Calculated properties

KMg3ZnBi3 (space group R3m)
functional: PET-OMat-S (machine-learned potential)
remark: doubtful: the cell and its end members may not have kept one structure
alloy formation enthalpy from the R3̄m parent compounds KMg₄Bi₃ and KZn₄Bi₃: 3.403 meV atom⁻¹